WGeSi, (110) film, approximately 9 Å thick, with Sn on the outermost Ge sites
functional: PBEsol
density of electronic states g(E) within roughly 0.2 eV on either side of the Fermi level: 0.714 states/eV per atom

TiSnSe4 (space group P2/m), sheet, 1 layer
functional: PBEsol
density of electronic states g(E) within roughly 0.2 eV on either side of the Fermi level: 0.209 states/eV per atom

Li2Ag5 (space group C2/m, no. 12)
functional: PBEsol
density of electronic states g(E) within roughly 0.2 eV on either side of the Fermi level: 0.293 states/eV per atom

ZrSi2 (space group Fddd, no. 70)
functional: PBEsol
density of electronic states g(E) within roughly 0.2 eV on either side of the Fermi level: 0.341 states/eV per atom

MnFeTe2 (space group P-3m1, no. 164), (11-20) face, 8.3 Å thick
functional: RPBE
density of electronic states g(E) within roughly 0.2 eV on either side of the Fermi level: 0.998 states/eV per atom
electron spin polarization in an energy window around E_F: -28.86 %
largest atomic spin magnetic moment: 3.843 μB

Re2C (space group P63/mmc, no. 194)
functional: PBEsol
density of electronic states g(E) within roughly 0.2 eV on either side of the Fermi level: 0.236 states/eV per atom

Fe2PtNi (space group Pmmm, no. 47), (110) face, 4.2 Å thick
functional: PBE
density of electronic states g(E) within roughly 0.2 eV on either side of the Fermi level: 1.060 states/eV per atom
electron spin polarization in an energy window around E_F: -62.00 %
largest atomic spin magnetic moment: 3.129 μB

Ta2GaC, (10-10) film, about 8 Å thick (on the ordered crystal's own axes), with In for the outermost Ga
functional: PBE
density of electronic states g(E) within roughly 0.2 eV on either side of the Fermi level: 0.556 states/eV per atom

ThPd2H2 (space group P6/mmm), (11-20) surface, 6.9 Å film
functional: PBEsol
density of electronic states g(E) within roughly 0.2 eV on either side of the Fermi level: 0.612 states/eV per atom

TiVSi4 (space group F222, no. 22), (110) face, 8.1 Å thick
functional: revPBE
density of electronic states g(E) within roughly 0.2 eV on either side of the Fermi level: 0.666 states/eV per atom

TiMo2RuN2 (space group Imm2), (100) surface, 4.2 Å film
functional: r2SCAN+rVV10
density of electronic states g(E) within roughly 0.2 eV on either side of the Fermi level: 0.800 states/eV per atom

WMoN2 (space group P3m1), (11-20) surface, 8.7 Å film
functional: PBE
density of electronic states g(E) within roughly 0.2 eV on either side of the Fermi level: 0.550 states/eV per atom